crystal & symmetry & case & functional & result \\
\hline
Sr16PdSn7O32 & Pm, No. 6 & - & r2SCANh & total magnetic moment per atom 0.00 μB/atom \\
cobalt germanide Co2Ge3 & C2/c, No. 15 & (11-1) face & r²SCAN & surface energy 1.07 J/m² \\
indium zirconium telluride InZrTe2 & R-3m, No. 166 & - & r2SCAN+rVV10 & E_form -0.69 eV atom⁻¹ \\
Ti2Ir4CuGa & P4/mmm & - & r²SCAN & total magnetic moment per atom 0.00 μB/atom \\
Ti3CN2 & I4/mmm, No. 139 & - & r²SCAN & volume per atom 9.7 Å^3/atom \\
Bi2SeS2 & R-3m, No. 166 & - & HSE & computed band gap 1.35 eV \\
Sr7H12Br2 & P-6, No. 174 & - & r²SCAN & shear modulus 28 GPa; Young's modulus E 68 GPa \\
Pr3AsO6 & P21, No. 4 & - & r²SCAN & E_form -3.05 eV atom⁻¹ \\
Pt3Ni3GeSi2 & P-62m, No. 189 & (10-11) face, spin-restricted & r²SCAN & surface energy 1.61 J/m² \\
cesium gold hydride Cs2AuH2 & I4/mmm, No. 139 & - & r2SCAN+rVV10 & theoretical density 4.60 g/cm³; energy relative to competing phases 52 meV atom⁻¹; atomisation energy per atom 2.27 eV atom⁻¹; total DOS at the Fermi energy 0.43 per eV per atom \\
Ti3Ru2Ag2 intermetallic & I4/mmm, No. 139 & - & r²SCAN & theoretical density 8.46 g/cm³; atomisation energy per atom 5.03 eV atom⁻¹; total DOS at the Fermi energy 0.602 per eV per atom \\
Cu2KAsS4 & I-42m, No. 121 & - & r2SCAN+rVV10 & E_form -0.47 eV atom⁻¹ \\
Ta2Ti2C2Sb & P63/mmc, No. 194 & - & r²SCAN & theoretical density 10.01 g/cm³; energy relative to competing phases 46 meV atom⁻¹; atomisation energy per atom 6.88 eV atom⁻¹; total DOS at the Fermi energy 0.36 per eV per atom \\
In2CuPSe2 & I-4m2, No. 119 & - & r2SCAN+rVV10 & E_form -0.47 eV atom⁻¹ \\
lithium magnesium gallium telluride LiMg3Ga3Te8 & P-4, No. 81 & - & r²SCAN & theoretical density 4.51 g/cm³; energy relative to competing phases 10 meV atom⁻¹; atomisation energy per atom 2.98 eV atom⁻¹ \\
lanthanum bismuth selenide LaBi7Se12 & P21/m, No. 11 & face: (2 0 -1) & a learned potential, on slabs that it relaxed and DFT didn't & average surface energy of the equilibrium crystal shape from slabs relaxed with a machine-learned potential rather than DFT 0.41 J/m²; percentage area of the dominant form in the equilibrium habit, from slabs optimised with a machine-learned interatomic potential and not DFT 38 %; flatness of the Wulff polyhedron based on surface slabs relaxed only with a machine-learned force field 1.5; elongation of the Wulff construction from slabs optimized with a machine learning interatomic potential but not with DFT 1.17; Wulff shape sphericity (MLIP-relaxed slabs, no DFT relaxation) 0.88; area fraction of {20−1} facets in the Wulff shape (MLIP-relaxed slabs, no DFT relaxation) 0.00 % \\